formula	symmetry	case	functional	remark	result
Ca3AsBr3	Pm-3m	holes	r2SCAN+SOC	-	Seebeck coefficient at 300 K (doping 1e+18 per cm³) 457 μV/K; Seebeck coefficient at 300 K (doping 1e+19 per cm³) 263 μV/K; Seebeck coefficient at 300 K (doping 1e+20 per cm³) 102 μV/K; Seebeck coefficient at 300 K (doping 1e+21 per cm³) 40 μV/K
AgRhGeS4	Imma	electrons	HSE06+SOC	-	Seebeck coefficient at 300 K (doping 1e+18 per cm³) -409 μV/K; Seebeck coefficient at 300 K (doping 1e+19 per cm³) -221 μV/K; Seebeck coefficient at 300 K (doping 1e+20 per cm³) -81 μV/K; Seebeck coefficient at 300 K (doping 1e+21 per cm³) -53 μV/K
LaLuO3	Pnma	electrons	r2SCAN+SOC	-	Seebeck coefficient at 300 K (doping 1e+18 per cm³) -639 μV/K; Seebeck coefficient at 300 K (doping 1e+19 per cm³) -441 μV/K; Seebeck coefficient at 300 K (doping 1e+20 per cm³) -249 μV/K; Seebeck coefficient at 300 K (doping 1e+21 per cm³) -95 μV/K
hexagonal NiO3Sr	No. 194	positive charge carriers (holes)	r2SCAN+U+SOC	-	Seebeck coefficient at 300 K (doping 1e+18 per cm³) 577 μV/K; Seebeck coefficient at 300 K (doping 1e+19 per cm³) 380 μV/K; Seebeck coefficient at 300 K (doping 1e+20 per cm³) 191 μV/K; Seebeck coefficient at 300 K (doping 1e+21 per cm³) 50 μV/K
LaO8RbW2	No. 12	positive charge carriers (holes)	HSE06+SOC	The holes are so heavy that they may hop rather than move in bands, which the calculation assumes	Seebeck coefficient at 300 K (doping 1e+18 per cm³) 698 μV/K; Seebeck coefficient at 300 K (doping 1e+19 per cm³) 500 μV/K; Seebeck coefficient at 300 K (doping 1e+20 per cm³) 302 μV/K; Seebeck coefficient at 300 K (doping 1e+21 per cm³) 105 μV/K
BF4In	No. 62	electron carriers	r2SCAN+SOC	-	Seebeck coefficient at 300 K (doping 1e+18 per cm³) -525 μV/K; Seebeck coefficient at 300 K (doping 1e+19 per cm³) -329 μV/K; Seebeck coefficient at 300 K (doping 1e+20 per cm³) -148 μV/K; Seebeck coefficient at 300 K (doping 1e+21 per cm³) -47 μV/K
Ga2Se5	No. 12	electron carriers	HSE06+SOC	-	Seebeck coefficient at 300 K (doping 1e+18 per cm³) -395 μV/K; Seebeck coefficient at 300 K (doping 1e+19 per cm³) -206 μV/K; Seebeck coefficient at 300 K (doping 1e+20 per cm³) -76 μV/K; Seebeck coefficient at 300 K (doping 1e+21 per cm³) -22 μV/K
BiSiTe3	No. 162	electron carriers	r2SCAN+SOC	The undoped crystal's own electrons and holes change the coefficient by 10 μV/K or more up to 10¹⁸ per cm³ at 600 K and up to 10¹⁹ at 900 K, and the second set's often at heavier doping and lower temperature too. Those values hang on the gap, and on giving electrons and holes the same relaxation time. r2SCAN usually makes a gap too narrow. HSE06 gives these bands a gap of 0.34 eV	Seebeck coefficient at 300 K (doping 1e+18 per cm³) -263 μV/K; Seebeck coefficient at 300 K (doping 1e+19 per cm³) -110 μV/K; Seebeck coefficient at 300 K (doping 1e+20 per cm³) -46 μV/K
AgSe2Y	No. 113	positive charge carriers (holes)	HSE06+SOC	-	Seebeck coefficient at 300 K (doping 1e+18 per cm³) 411 μV/K; Seebeck coefficient at 300 K (doping 1e+19 per cm³) 220 μV/K; Seebeck coefficient at 300 K (doping 1e+20 per cm³) 72 μV/K; Seebeck coefficient at 300 K (doping 1e+21 per cm³) 44 μV/K
wurtzite-derived Mg2N3Sb	No. 36	positive charge carriers (holes)	HSE06+SOC	-	Seebeck coefficient at 300 K (doping 1e+18 per cm³) 548 μV/K; Seebeck coefficient at 300 K (doping 1e+19 per cm³) 351 μV/K; Seebeck coefficient at 300 K (doping 1e+20 per cm³) 167 μV/K; Seebeck coefficient at 300 K (doping 1e+21 per cm³) 60 μV/K
BaCuP	No. 194	positive charge carriers (holes)	HSE06+SOC	-	Seebeck coefficient at 300 K (doping 1e+18 per cm³) 16 μV/K; Seebeck coefficient at 300 K (doping 1e+19 per cm³) 71 μV/K; Seebeck coefficient at 300 K (doping 1e+20 per cm³) 72 μV/K; Seebeck coefficient at 300 K (doping 1e+21 per cm³) 21 μV/K
NOS2Y3	No. 12	electron carriers	HSE06+SOC	-	Seebeck coefficient at 300 K (doping 1e+18 per cm³) -559 μV/K; Seebeck coefficient at 300 K (doping 1e+19 per cm³) -362 μV/K; Seebeck coefficient at 300 K (doping 1e+20 per cm³) -177 μV/K; Seebeck coefficient at 300 K (doping 1e+21 per cm³) -30 μV/K
CNNa phase III	-	positive charge carriers (holes)	HSE06+SOC	-	Seebeck coefficient at 300 K (doping 1e+18 per cm³) 688 μV/K; Seebeck coefficient at 300 K (doping 1e+19 per cm³) 489 μV/K; Seebeck coefficient at 300 K (doping 1e+20 per cm³) 293 μV/K; Seebeck coefficient at 300 K (doping 1e+21 per cm³) 111 μV/K
Zn3N2	Ia-3	holes	r2SCAN+SOC	The undoped crystal's own electrons and holes change the coefficient by 10 μV/K or more up to 10¹⁹ per cm³ at 300 K, up to 10²⁰ at 600 K and up to 10²⁰ at 900 K, and the second set's often at heavier doping and lower temperature too. Those values, of which some even have their sign reversed, hang on the gap, and on giving electrons and holes the same relaxation time. r2SCAN usually makes a gap too narrow. HSE06 gives these bands a gap of 0.93 eV	Seebeck coefficient at 300 K (doping 1e+18 per cm³) -16 μV/K; Seebeck coefficient at 300 K (doping 1e+19 per cm³) 401 μV/K; Seebeck coefficient at 300 K (doping 1e+20 per cm³) 248 μV/K; Seebeck coefficient at 300 K (doping 1e+21 per cm³) 87 μV/K
CaO4Sc2	No. 227	positive charge carriers (holes)	HSE06+SOC	-	Seebeck coefficient at 300 K (doping 1e+18 per cm³) 749 μV/K; Seebeck coefficient at 300 K (doping 1e+19 per cm³) 551 μV/K; Seebeck coefficient at 300 K (doping 1e+20 per cm³) 354 μV/K; Seebeck coefficient at 300 K (doping 1e+21 per cm³) 170 μV/K
AsO6SrTa	No. 149	positive charge carriers (holes)	r2SCAN+SOC	The holes are so heavy that they may hop rather than move in bands, which the calculation assumes	Seebeck coefficient at 300 K (doping 1e+18 per cm³) 802 μV/K; Seebeck coefficient at 300 K (doping 1e+19 per cm³) 604 μV/K; Seebeck coefficient at 300 K (doping 1e+20 per cm³) 406 μV/K; Seebeck coefficient at 300 K (doping 1e+21 per cm³) 210 μV/K